First-principles data

r2SCAN+rVV10 predicts that a neutral P atom on Si's site in clean Si(001)-2×1 whose outermost atomic layer is P (2.36 nm² cell) has a mean length of the P atom's bonds to the host (in the ninth atomic layer) of 2.35 Å.